Compound, Space group, System, Functional, Remark, Result
HfO₂/SiO₂/(001) Si heterostructure, -, Hf atom (bonded to 5 O at 1.96 to 2.82 Å and 1 Si at 3.02 Å; 1.9 Å from the defect's centre; 0.6 Å into the amorphous SiO2 from the SiO2/HfO2 interface nearest the channel's upper face) at an O vacancy (charge 0; 0.1 Å into the amorphous SiO2 from the SiO2/HfO2 interface nearest the channel's upper face) in a stack, r2SCAN ΔSCF on HSE06 geometries, "atoms' shifts narrowly missed their lab check; one small model of the interface; without the defect, a final state kept from drawing electrons into an empty level; a final state kept from drawing electrons into an empty level; the frozen core made Hf's shifts 21% too large in test molecules", ΔEB(Hf 4f) relative to the same atom in the defect-free system -0.21 eV
LiF(100), -, "ligand transfer F* + SiBr(CH3)3 → Br* + SiF(CH3)3, which hands Br to a top Li atom (originally bonded to 5 F), 1.18 nm² cell", transition-state theory on rev-vdW-DF2//r2SCAN+rVV10, r2SCAN+rVV10 missed its lab check on barriers; the products lie above the transition state, log10(k/s⁻¹) from the adsorbed state at 150 °C -2.9; log10(k/s⁻¹) from the adsorbed state at 250 °C 0.0; log10(k/s⁻¹) from the adsorbed state at 350 °C 2.0
reactant complex of the gas-phase reaction Mo(MeCp)(CO)(NO) + Si(OH)3(Si(OH)3) → Mo(Si(OH)3)2(MeCp)(CO)(NO), -, "singlet; second reactant: a molecular model of an oxygen vacancy, which is an Si-Si bond; surface modeled: silica", ωB97X-D3(BJ), -, "interatomic distance for the Si–Si bond that undergoes cleavage 2.32 angstrom; MBO(Si–Si), bond broken by the reaction 0.88; Mo–Si bond length (shorter bond formed by the reaction) 3.32 angstrom; bond order from Mayer analysis of the shorter Mo–Si bond formed on going from reactants to products 0.02; r(Mo–Si) for the longer of the bonds formed in the reaction 4.13 angstrom; bond order from Mayer analysis of the longer Mo–Si bond formed on going from reactants to products 0.00"
clean (111) surface of aluminum, -, "gain peak (mostly the symmetric C-H stretch of CH2 bonded to C and Ru) in the infrared difference spectrum (after less before, reacting groups only, field normal to the surface, 20 cm-1 line width) of the step Ru(dmbd)(CO)3 → Ru(dmbd)(CO)2* + CO* (dmbd = 2,3-dimethylbutadiene), in-plane cell area of 1.1 nm²", r2SCAN+rVV10, such values missed their lab check in r2SCAN+rVV10; the product may have lower forms, vibrational frequency in the harmonic approximation 3108 cm^-1
bixbyite In2O3, Ia-3, "C on O's site next to Sn on In's site, in its lowest form at each charge", hybrid DFT (HSE06), the supercell may bias an open shell's anisotropy; not checked against measurements, "formation energy relative to the unstrained crystal at -1.5% hydrostatic volume strain, defect charge 0 54 meV; formation energy relative to the unstrained crystal at +1.5% hydrostatic volume strain, defect charge 0 -54 meV; change in defect formation energy at -2% biaxial strain in the (001) plane, most favorable orientation, charge state 0 -8 meV; change in defect formation energy at +2% biaxial strain in the (001) plane, most favorable orientation, charge state 0 -120 meV; E_form(ε = -1%) − E_form(ε = 0), uniaxial σ ∥ [110], q = 0, lowest-energy orientation -3 meV; E_form(ε = +1%) − E_form(ε = 0), uniaxial σ ∥ [110], q = 0, lowest-energy orientation -29 meV"
"CH₃-precovered (7.8 nm⁻²), Si-terminated NbSi₂(101̄2) with adsorbed SiH₃SiH₂SiH₂", -, in-plane cell area 1.53 nm², r2SCAN+rVV10//rev-vdW-DF2, the same calculation in rev-vdW-DF2 missed its lab check on clean surfaces; the surface itself rearranges; an adsorbed state may be short-lived; may include a further rebuilding of the surface, energy of formation from SiH₄(g) and H₂(g) 0.07 eV; adsorption energy difference from the bare surface (positive if weaker) 1.82 eV
Ga-Zn-O in the amorphous phase (Ga:Zn at. ratio 2:1), -, "O atom (neighbours Zn at 1.85 Å (which has 4 O), Ga at 1.86 Å (4 O), Ga at 1.88 Å (4 O)), defect-free, melt-quenched sample 8, broadened by 1 eV, energy scale aligned to the experimental peak of ZnO", r2SCAN with a full core hole, such values missed their lab check; a learned potential made the glass, "X-ray absorption onset E_onset at the O K edge (0.25 Mb criterion) 532.69 eV; absorption-weighted mean photon energy ⟨E⟩ at the O K edge from 528 to 548 eV 538.87 eV; X-ray absorption peak energy Ep (O K edge, 1st of 3 peaks) 534.3 eV; energy of the 2nd of 3 peaks in the O K-edge XANES 537.0 eV; oxygen K-edge NEXAFS peak position (3rd peak out of 3) 544.7 eV"
beta-Si₃N₄, -, "Ge_Si-Hᵢ, net magnetization 0 μB (q = +1), 1 μB (q = 0)", HISS, it has rearranged away from the named sites; one charge is never the lowest (negative U); this method missed its lab check, (+1/0) CTL above the VBM 4.31 eV; (+1/0) CTL below the CBM 2.31 eV